Calculated properties

Formula; Symmetry; System; Functional; Remark; Result
α-SrSiO3; C2/c; Na substituting for Sr (site 2 of 2), 1 in 6; GAM; -; "net spin moment of the cell 0.999 μB; largest spin moment on one atom 0.105 μB"
MnS2O6F2; P-3; two-dimensional crystal, 1 layer; r²SCAN+rVV10; -; net magnetic moment 0.45 μB per atom
CoPd; P-3m1; (10-10) surface, 9.1 Å film; GGA-PBEsol; -; surface energy 2.01 J/m²
W3MoSe3Te5; P3m1; -; r²SCAN+rVV10; -; "lattice constant a 3.443 Å; lattice constant c 27.67 Å"
LiSr2CuO4; P4/mmm; neutral Cu vacancy, 32-atom cell, from the pure elements; r²SCAN; -; formation energy 5.07 eV
intermetallic Ti2Rh; I4/mmm; (110)-oriented surface, 10.7 Å film; r²SCAN; -; density of states within about 0.2 eV of the Fermi level 0.936 states/eV per atom
La3FeC3 (lanthanum iron carbide); Cmcm; (001)-oriented surface, 5.4 Å film; HSE12s; -; "density of states within about 0.2 eV of the Fermi level 0.309 states/eV per atom; spin polarisation near the Fermi level 39.16 %; largest spin moment on one atom 2.324 μB"
SrRh2O6 (strontium rhodium oxide); P-31m; -; r²SCAN; -; formation energy -1.36 eV per atom
Y6Ga6Se2S; C2/m; -; PET-MAD-S 1.6 (machine-learned potential); -; formation energy -1.36 eV per atom
Sr3Ca4Zn; P4/mmm; (110) surface, 8.2 Å film; GGA-PBEsol; -; work function 2.69 eV
AgBi2F8; C2/m; (110) surface, 7.0 Å film; SevenNet-0 (machine-learned potential); -; surface energy 0.19 J/m²
intermetallic CaSn2Bi2; Cmcm; -; GGA-PBEsol; doubtful; density of states within about 0.2 eV of the Fermi level 0.399 states/eV per atom
CaRhZn; Pnma; (010) surface, 8.7 Å film; rMS-RPBEl; -; work function 3.21 eV
AgAlO2; P63/mmc; (10-10) surface, 12.5 Å film; AM05; -; electron affinity 4.03 eV
RbKNaSb (rubidium potassium sodium antimonide); F-43m; (110)-oriented surface, 14.4 Å film; WC; doubtful: it includes the strain energy of another functional's geometry; surface energy 0.26 J/m²
Cs4SSe; R-3m; S-site P, 1 in 4; GGA-PBEsol; -; computed gap between filled and empty levels 0.183 eV
intermetallic CoPt2; P-62m; Pt-site Cu (12-fold site), 1 in 18; MACE-MPA-0 (machine-learned potential); -; substitution energy 0.06 eV
GdCrO4 (gadolinium chromium oxide); -; (110)-oriented slab, about 10 Å thick; r²SCAN; -; work function 5.04 eV
B2 PdAl; Pm-3m; W substituting for Pd, 1 in 16; r²SCAN+D3(BJ)-ATM+SOC; -; density of states within about 0.4 eV of the Fermi level 0.338 states/eV per atom
HfW2TiO8 (hafnium tungsten titanium oxide); Imm2; neutral W vacancy (site 1 of 2), 36-atom cell; TM; -; density of states within about 0.4 eV of the Fermi level 0.343 states/eV per atom
Ra2LuMoO6; I4/mmm; Se substituting for O, 1 in 18; r²SCAN-L; -; density of states within about 0.4 eV of the Fermi level 0.447 states/eV per atom
Pd2Te3 (palladium telluride); R-3; neutral Pd vacancy (8-fold site), 40-atom cell; r²SCAN; -; "mean outward shift of the defect site's first shell of neighbours -0.069 Å; largest shift of a host atom 0.172 Å"
BaPdGeSi2; I4mm; (100)-oriented surface, 4.4 Å film; rev-vdW-DF2; doubtful; density of states within about 0.2 eV of the Fermi level 0.574 states/eV per atom
CdZn3S3Te; R3m; neutral Te-on-Zn antisite, 32-atom cell; GW (G₀W₀@r²SCAN); -; "computed widest gap near the Fermi level 1.578 eV; computed gap between filled and empty levels 1.578 eV"